Computed values

At the r2SCAN level, MnNiS2O8 in P-3m1, no. 164 shows a largest spin moment on one atom of 4.618 μB.
At the LDA level, NaMoIn2F6 in P4/mmm, no. 123 shows a largest spin moment on one atom of 2.340 μB.